Computed values

We ran DFT-r2SCAN on AsBe₂P₃Sn₂ (space group C2, No. 5) and found that its lowest E_f (antisite pair) is 1.03 eV. When B₂CoFe₄Si (space group I4/mcm, No. 140) (elements: metals) is calculated with DFT-r2SCAN, the lowest E_f (antisite pair) is -0.35 eV. We ran DFT-r2SCAN on ErRhS₃ (space group Pnma, No. 62) (elements: metals) and found that its lowest E_f (antisite pair) is 3.09 eV. We ran DFT-r2SCAN on CNi₆Zn₂ (space group P4/mmm, No. 123) and found that its lowest E_f (antisite pair) is 0.83 eV.